DFT results

Formula  Case  Theory  Remark  Result
Ti(OiPr)4 adsorbed on TiN(111), with a full layer of O in the places of the next N, and H on one O in three  coverage 0.62 per nm², intact  r²SCAN+rVV10  an idealized termination  net atoms-in-molecules (Bader) charge on the adsorbate 0.09 e; adsorption-induced work function change -0.52 eV
Ta((CH3)3CN)(N(CH3)2)2(NH) adsorbed on N-terminated ε-TaN(10-11)  -  rev-vdW-DF2  -  net QTAIM charge on the adsorbate -0.67 e; adsorption-induced work function change at a coverage of one adsorbate per 1.96 nm² -0.56 eV; highest harmonic wavenumber of the adsorbate 3228 cm^-1
SiMe3(NMe2) adsorbed on bare Ge(100), with buckled dimers (p(2×2))  coverage 0.78 per nm², intact  r²SCAN+rVV10  -  net atoms-in-molecules (Bader) charge on the adsorbate 0.10 e; vacuum level shift upon adsorption -1.11 eV
CH2CHCC adsorbate on Al3Ta(110), Al-terminated  -  rev-vdW-DF2  -  net QTAIM charge on the adsorbate -2.91 e; adsorption-induced work function change at a coverage of one adsorbate per 1.4 nm² 0.12 eV; highest harmonic wavenumber of the adsorbate 2956 cm^-1
acetic acid adsorbed on hydroxylated monoclinic HfO2(-111), with 2.3 terminal OH and 2.3 bridging OH per nm²  coverage 0.76 per nm², intact  r²SCAN+rVV10  at best metastable, as a reacted form is lower in r2SCAN+rVV10  net atoms-in-molecules (Bader) charge on the adsorbate -0.02 e; vacuum level shift upon adsorption -0.31 eV
CH2CHC on Si-terminated HfSi(210) (b < c < a setting)  -  rev-vdW-DF2  -  net QTAIM charge on the adsorbate -1.59 e; adsorption-induced work function change at a coverage of one adsorbate per 1.07 nm² -0.02 eV; highest harmonic wavenumber of the adsorbate 3121 cm^-1
Mo((CH3)3CN)(N(CH3)2) adsorbed on Si-terminated hexagonal MoSi2(10-11)  -  rev-vdW-DF2  -  net QTAIM charge on the adsorbate -1.37 e; adsorption-induced work function change at a coverage of one adsorbate per 1.07 nm² -1.75 eV; highest harmonic wavenumber of the adsorbate 3016 cm^-1
Ir(CH2CHCH2) on Al/Ir-terminated IrAl(110)  -  rev-vdW-DF2  -  net QTAIM charge on the adsorbate -0.75 e; adsorption-induced work function change at a coverage of one adsorbate per 1.02 nm² -0.66 eV; highest harmonic wavenumber of the adsorbate 3106 cm^-1
CO2 on the fully Si–OH terminated 4H-SiC(0001) surface  coverage 1.02 per nm², intact  r²SCAN+rVV10  an idealized termination  net atoms-in-molecules (Bader) charge on the adsorbate -0.01 e; vacuum level shift upon adsorption -0.02 eV
NiO(Me-amd)(ads) on Ni(111)  Me-amd: N,N'-dimethylacetamidinate  rev-vdW-DF2  -  net QTAIM charge on the adsorbate -0.98 e; adsorption-induced work function change at a coverage of one adsorbate per 0.85 nm² -1.35 eV; highest harmonic wavenumber of the adsorbate 3025 cm^-1
CH3C(CH2)N adsorbed on Co/Si-terminated CoSi(100)  -  rev-vdW-DF2  -  net QTAIM charge on the adsorbate -1.05 e; adsorption-induced work function change at a coverage of one adsorbate per 1.17 nm² -0.36 eV; highest harmonic wavenumber of the adsorbate 3037 cm^-1
CH3-precovered Rh(111) (6.0 CH3 per nm²) with adsorbed CH4  1.01 nm² cell  rev-vdW-DF2  the search may have missed a lower arrangement of the layer  net QTAIM charge on the adsorbate -0.02 e; work function change upon adsorption, ΔΦ 0.01 eV; highest harmonic wavenumber of the adsorbate 3047 cm^-1
ring-closed CH(SiI2)CHCHCHCH adsorbed on the silicon-terminated (10-12) face of NbSi2  -  rev-vdW-DF2  a bond is so stretched that an adsorbate may be little more than its pieces; some starts fell apart, so it may be short-lived  net QTAIM charge on the adsorbate -1.74 e; adsorption-induced work function change at a coverage of one adsorbate per 1.53 nm² -0.62 eV; highest harmonic wavenumber of the adsorbate 3122 cm^-1
NO adsorbed on bare C54-TiSi2(001)  coverage 0.64 per nm², intact  r²SCAN+rVV10  the thin slab distorts; the surface is metastable, as it has a lower form; at best metastable, as a reacted form is lower in r2SCAN+rVV10  net atoms-in-molecules (Bader) charge on the adsorbate -1.95 e; adsorption-induced work function change 0.25 eV; adsorbate spin magnetic moment from Hirshfeld partitioning (absolute value) 0.00 μB
cyclo[CH(SiH2)CHCHCHCH] adsorbed on Ni/Si-terminated NiSi(010) (axes b < a < c)  -  rev-vdW-DF2  -  net QTAIM charge on the adsorbate -1.11 e; adsorption-induced work function change at a coverage of one adsorbate per 1.16 nm² -0.67 eV; highest harmonic wavenumber of the adsorbate 3102 cm^-1
XeF2 adsorbed on bare Pt(111)  coverage 0.94 per nm², intact  r²SCAN+rVV10  a lower site may have been missed; at best metastable, as a reacted form is lower in r2SCAN+rVV10  net atoms-in-molecules (Bader) charge on the adsorbate -0.05 e; adsorption-induced work function change -0.24 eV
C adatom on Mo(110) precovered with 12.5 CO per nm²  1.12 nm² cell  rev-vdW-DF2  -  net QTAIM charge on the adsorbate -1.29 e; work function change upon adsorption, ΔΦ 0.23 eV; highest harmonic wavenumber of the adsorbate 869 cm^-1
surface-bound Co(CH3N(CH3)CH2CHN(CH3)CH3) on cobalt (0001)  -  rev-vdW-DF2  -  net QTAIM charge on the adsorbate -0.03 e; adsorption-induced work function change at a coverage of one adsorbate per 0.85 nm² -2.32 eV; highest harmonic wavenumber of the adsorbate 3034 cm^-1
IrH(CO)2(ads) on Ir(111)  -  rev-vdW-DF2  -  net QTAIM charge on the adsorbate 0.06 e; adsorption-induced work function change at a coverage of one adsorbate per 1.03 nm² -0.14 eV; highest harmonic wavenumber of the adsorbate 2038 cm^-1
SiH2Cl2 on clean α-MoO3(010)  coverage 0.77 per nm², intact  r²SCAN+rVV10  at best metastable, as a reacted form is lower in r2SCAN+rVV10  net atoms-in-molecules (Bader) charge on the adsorbate 0.04 e; vacuum level shift upon adsorption -0.30 eV
atomic titanium adsorbed on the Si-terminated (210) surface of TiSi (b < c < a setting)  -  rev-vdW-DF2  -  net QTAIM charge on the adsorbate 0.67 e; adsorption-induced work function change at a coverage of one adsorbate per 0.97 nm² -0.70 eV; highest harmonic wavenumber of the adsorbate 241 cm^-1
chain-C6 adsorbed on Al-terminated θ-CuAl2(001)  chain-C6: a chain of bare carbon atoms  rev-vdW-DF2  -  net QTAIM charge on the adsorbate -4.12 e; adsorption-induced work function change at a coverage of one adsorbate per 1.46 nm² 0.37 eV; highest harmonic wavenumber of the adsorbate 1901 cm^-1
N2O on 1 ML fcc-site H preadsorbed on Ru(0001)  coverage 0.99 per nm², intact  r²SCAN+rVV10  -  net atoms-in-molecules (Bader) charge on the adsorbate -0.02 e; adsorption-induced work function change -0.06 eV
CH3CH2CH/β-Mo2N(001) (mixed Mo/N termination)  -  rev-vdW-DF2  -  net QTAIM charge on the adsorbate -0.80 e; adsorption-induced work function change at a coverage of one adsorbate per 1.08 nm² -0.38 eV; highest harmonic wavenumber of the adsorbate 3005 cm^-1
benzene adsorbed on β-Si3N4(0001) with 6.0 NH2 and 6.0 NH per nm²  coverage 0.67 per nm², intact  r²SCAN+rVV10  -  net atoms-in-molecules (Bader) charge on the adsorbate 0.00 e; vacuum level shift upon adsorption 0.07 eV
3-hexyne adsorbed on amorphous SiO2 with 2.1 OSiMe3 and 2.1 OH per nm²  coverage 0.69 per nm², intact  r²SCAN+rVV10  distant slab atoms move, so it may depend on the cell's size; one small patch, and a learned potential made the glass; the surface is metastable, as it has a lower form; at best metastable, as a reacted form is lower in r2SCAN+rVV10  net atoms-in-molecules (Bader) charge on the adsorbate 0.02 e; vacuum level shift upon adsorption -0.04 eV
CH3C(CH)NH adsorbate on CoSi2(111), Si-terminated  -  rev-vdW-DF2  -  net QTAIM charge on the adsorbate -1.08 e; adsorption-induced work function change at a coverage of one adsorbate per 1.12 nm² -1.10 eV; highest harmonic wavenumber of the adsorbate 3412 cm^-1
OH adsorbed on bare RuAl(110)  coverage 1.00 per nm², intact  r²SCAN+rVV10  -  net atoms-in-molecules (Bader) charge on the adsorbate -0.75 e; adsorption-induced work function change -0.39 eV; adsorbate spin magnetic moment from Hirshfeld partitioning (absolute value) 0.00 μB
CF3COOH on unpassivated RuO2(110)  coverage 0.85 per nm², intact  r²SCAN+rVV10  the slab's magnetism is unchecked; the slab's magnetism is probably much exaggerated; at best metastable, as a reacted form is lower in r2SCAN+rVV10  net atoms-in-molecules (Bader) charge on the adsorbate 0.05 e; adsorption-induced work function change -0.06 eV; adsorbate spin magnetic moment from Hirshfeld partitioning (absolute value) 0.01 μB
HF adsorbate on a GaN(10-10) slab whose top Ga each carry one F and whose top N each carry one H  coverage 1.01 per nm², intact  r²SCAN+rVV10  -  net atoms-in-molecules (Bader) charge on the adsorbate -0.01 e; vacuum level shift upon adsorption 0.08 eV
MoO2Cl2 adsorbate on a clean wurtzite ZnO(10-10) slab  coverage 0.75 per nm², intact  r²SCAN+rVV10  partly dissociated, with a bond stretched by over 18%; at best metastable, as a reacted form is lower in r2SCAN+rVV10  net atoms-in-molecules (Bader) charge on the adsorbate -0.21 e; vacuum level shift upon adsorption 0.50 eV
H2S at the mono-H-terminated Si(110) surface, one H per topmost Si  coverage 0.80 per nm², intact  r²SCAN+rVV10  -  net atoms-in-molecules (Bader) charge on the adsorbate 0.00 e; vacuum level shift upon adsorption -0.01 eV